| Compound | Symmetry | Method | Remark | Energy of mixing from BaGa2B2O7 and BaAl2B2O7 in the R32 structure [meV/atom] |
|---|---|---|---|---|
| BaAlGaB2O7 | R3 | HSE | doubtful: it includes the strain energy of another functional's geometry | -1.759 |